Ca2Ir2In in P4/mbm, (100) surface, 13.7 Å film; hybrid DFT (HSE06); calculated bandgap energy 0.00 eV
In2Ga2BAs5 in R3m, No. 160; DFT-PBEsol; calculated bandgap energy 0.00 eV
Pb4O2SBr2(010) surface in C2/m, No. 12, 4.1 Å slab; HISS; calculated bandgap energy 3.42 eV
titanium tungsten nickel silicide TiWNi2Si2 in P21/m, No. 11, (010) surface, 9.0 Å slab; DFT (r2SCAN); calculated bandgap energy 0.00 eV
RbPO3(100) surface in P21/c, No. 14, 11.9 Å slab; hybrid DFT (HSE06); calculated bandgap energy 6.40 eV
ordered La2CoSi1.5Ge0.5 in Cm, No. 8; DFT-PBEsol; calculated bandgap energy 0.00 eV
calcium copper arsenide CaCuAs in I41md, No. 109; DFT (LDA); calculated bandgap energy 0.00 eV
indium bismuth sulfide InBiS2 in P21/m, No. 11, (100) surface, 12.5 Å slab; DFT-PBEsol; calculated bandgap energy 0.00 eV
aluminum gallium selenide Al5GaSe6 in Cm, No. 8; HSE06+D3(BJ); calculated bandgap energy 1.65 eV
ordered Hg0.5Zn0.5S0.5Se0.5(110) surface in P2221, No. 17, 16.3 Å slab; hybrid DFT (HSE06); calculated bandgap energy 1.73 eV
rubidium barium bromide RbBaBr3 in Pmmn, No. 59, (100) surface, 7.3 Å slab; hybrid DFT (HSE06); calculated bandgap energy 4.86 eV
Mn-Ir-Al compound MnIr2Al4 in R-3m, No. 166, (0001) surface, 13.4 Å slab; MVS; calculated bandgap energy 0.00 eV